Simulation summary

- In2 Mg3 Ni2(10-11) surface (space group R-3m), 11.5 Å film: r2SCAN+rVV10 electronic DOS in a window of about ±0.2 eV centered on the Fermi energy 0.446 states/eV per atom
- Hg1 Sn1 Yb1(11-20) surface (space group P63mc), 4.8 Å film: HSE06 (remark: doubtful: the cells may differ in a second way, such as a distortion that only some of them made, so their differences needn't come from the stated change) electronic DOS in a window of about ±0.2 eV centered on the Fermi energy 0.440 states/eV per atom